delta-GaSe (space group P63mc, no. 186), isolated sheet, 3 ML
functional: PBE0@PBE
electron affinity: 3.26 eV
experimental value: GaSe (phase not stated): electron affinity = 3.35 eV

(1 1 0)-oriented fluorite CdF2 surface (space group Fm-3m, no. 225), 5.8 Å thick film
functional: HSE06@PBE
ionization potential: 8.90 eV
experimental value: CdF2 (Fm-3m): ionisation energy = 11.7 eV (photoemission threshold, UPS)

tetragonal ordered CuIn0.5Al0.5Se2 (space group I-4, no. 82), Al_Cu^0 (site 2 of 2), supercell size: 32 atoms, reference: pure elements
functional: PET-MAD-S 1.6 (machine-learned potential)
defect formation energy: 0.65 eV

trigonal ZnMnOS (space group P3m1, no. 156)
functional: DFT (PBE)
volume: 16.8 Å³ per atom